HSE12s gives ScPdAg (space group Cmcm) (applied [010]–[100] shear of +4.5%) a calculated bandgap of 0.00 eV.
HSE06 hybrid DFT predicts that nickel diarsenide (space group Pnnm) (lattice parameters set to NiP2 values) has a calculated bandgap of 0.00 eV. When unstrained NiAs2 (β, rammelsbergite, marcasite type, Pnnm) is measured, the band gap is 0.05 eV (ceramic, approximate thermal gap from 400-500 K data, sintered sample, resistivity versus temperature).
r2SCAN+D4 gives CdI2-type silicon disulfide (under 1.5 GPa) a calculated bandgap of 1.71 eV.
HSE06 hybrid DFT gives Rb2SeI4 (space group I4/mmm) a calculated bandgap of 2.53 eV.